formula & space group & system & theory & theoretical band gap [eV] \\
\hline
ZrGe₂SiO₈ & #47 & - & HSE06 & 2.9 \\
ordered In₀.₂₅Al₀.₇₅As & #38 & -0.5% equibiaxial strain in (010) & PBEsol & 1.1 \\